Computed values

ωB97X-D3(BJ) run on gas-phase protolysis Pt(MeCp)(CH3)3 + N2H4 → Pt(NH2NH)(CH3)3 + MeCpH, MeCpH: 1-methylcyclopentadiene finished: reaction entropy change ΔS at 298 K and a pressure of 1 bar = 15.0 J/(mol K), ZPE contribution to the enthalpy of reaction = -4.3 kJ/mol
ωB97X-D3(BJ) run on gas-phase protolysis Cu(iPr-amd) + N2H4 → Cu(NH2NH) + HiPr-amd, HiPr-amd: N,N'-diisopropylacetamidine, iPr-amd: N,N'-diisopropylacetamidinate finished: reaction entropy change ΔS at 298 K and a pressure of 1 bar = 19.1 J/(mol K), ZPE contribution to the enthalpy of reaction = 1.0 kJ/mol
ωB97X-D3(BJ) run on gas-phase reaction SiCl3(CH2CH2CH3) + cyclo[NHSiH2NHSiH2] → SiCl2(CH2CH2CH3)(NHSiH2NHSiH2Cl), second reactant: a molecular model of a silazane ring of two Si; surface modeled: silicon nitride (remark: a structure keeps a stray imaginary mode) finished: reaction entropy change ΔS at 298 K and a pressure of 1 bar = -158.3 J/(mol K), ZPE contribution to the enthalpy of reaction = 6.7 kJ/mol
ωB97X-D3(BJ) run on gas-phase silylation SiH2Cl2 + SiH2Cl2 → SiH2ClSiHCl2 + HCl finished: reaction entropy change ΔS at 298 K and a pressure of 1 bar = -2.9 J/(mol K), ZPE contribution to the enthalpy of reaction = -7.0 kJ/mol
ωB97X-D3(BJ) run on gas-phase formation of WH(O)2Cl and AlH2Cl from WO2Cl2 and AlH3 via ligand exchange finished: reaction entropy change ΔS at 298 K and a pressure of 1 bar = 22.9 J/(mol K), ZPE contribution to the enthalpy of reaction = 5.0 kJ/mol
ωB97X-D3(BJ) run on gas-phase formation of MoO(CH3)Cl3 and Al(CH3)2Cl from MoOCl4 and Al(CH3)3 via ligand exchange finished: reaction entropy change ΔS at 298 K and a pressure of 1 bar = 12.6 J/(mol K), ZPE contribution to the enthalpy of reaction = 5.7 kJ/mol
ωB97X-D3(BJ) run on gas-phase proton-transfer reaction WO2Cl2 + CH3OH → WO2(CH3O)Cl + HCl finished: reaction entropy change ΔS at 298 K and a pressure of 1 bar = -3.5 J/(mol K), ZPE contribution to the enthalpy of reaction = -10.3 kJ/mol
ωB97X-D3(BJ) run on gas-phase reaction Mo(CO)5 + SiH3OH → MoH(OSiH3)(CO)5, second reactant: a molecular model of a lone silanol, in its smallest model; surface modeled: silica finished: reaction entropy change ΔS at 298 K and a pressure of 1 bar = -151.2 J/(mol K), ZPE contribution to the enthalpy of reaction = -4.9 kJ/mol
ωB97X-D3(BJ) run on gas-phase reaction WF6 + cyclo[NHSiH2NHSiH2] → W(cyclo[NSiH2NHSiH2])F5 + HF, second reactant: a molecular model of a silazane ring of two Si; surface modeled: silicon nitride (remark: a structure keeps a stray imaginary mode) finished: reaction entropy change ΔS at 298 K and a pressure of 1 bar = -6.0 J/(mol K), ZPE contribution to the enthalpy of reaction = -6.6 kJ/mol
ωB97X-D3(BJ) run on gas-phase reaction HfCl4 + C6H5OH → Hf(OC6H5)Cl3 + HCl, second reactant: a molecular model of a phenolic hydroxyl; surface modeled: an oxidised carbon mask, or a resist finished: reaction entropy change ΔS at 298 K and a pressure of 1 bar = 3.5 J/(mol K), ZPE contribution to the enthalpy of reaction = -12.6 kJ/mol
ωB97X-D3(BJ) run on the gas-phase ligand exchange BBr3 + AlH3 → BHBr2 + AlH2Br finished: reaction entropy change ΔS at 298 K and a pressure of 1 bar = 24.3 J/(mol K), ZPE contribution to the enthalpy of reaction = 9.3 kJ/mol
ωB97X-D3(BJ) run on gas-phase abstraction reaction of H atoms with SnCl2 to give SnCl and HCl finished: reaction entropy change ΔS at 298 K and a pressure of 1 bar = 20.9 J/(mol K), ZPE contribution to the enthalpy of reaction = 15.0 kJ/mol
ωB97X-D3(BJ) run on RuF5 + SiH4 → Ru(SiH3)F4 + HF (silylation, gas phase) (remark: spin-contaminated; a species has a lower, rearranged form; a species is a high-lying doublet, not what would really form) finished: reaction entropy change ΔS at 298 K and a pressure of 1 bar = 21.5 J/(mol K), ZPE contribution to the enthalpy of reaction = 1.7 kJ/mol
ωB97X-D3(BJ) run on gas-phase ligand exchange MoH2Cp2 + SiH3N(CH3)2 → MoH(N(CH3)2)Cp2 + SiH4 finished: reaction entropy change ΔS at 298 K and a pressure of 1 bar = -31.8 J/(mol K), ZPE contribution to the enthalpy of reaction = -5.1 kJ/mol
ωB97X-D3(BJ) run on gas-phase protolysis MoOF4 + HN(CH3)2 → MoO(N(CH3)2)F3 + HF finished: reaction entropy change ΔS at 298 K and a pressure of 1 bar = -10.7 J/(mol K), ZPE contribution to the enthalpy of reaction = -9.4 kJ/mol
ωB97X-D3(BJ) run on the gas-phase reaction Si(CH3)2(N(CH3)2)2 + cyclo[CH2SiH2CH2SiH2] → Si(CH3)2(N(CH3)2)(CH2SiH2CH2SiH2N(CH3)2), second reactant: a molecular model of a carbosilane ring of two Si; surface modeled: a low-k organosilicate finished: reaction entropy change ΔS at 298 K and a pressure of 1 bar = -167.8 J/(mol K), ZPE contribution to the enthalpy of reaction = 7.9 kJ/mol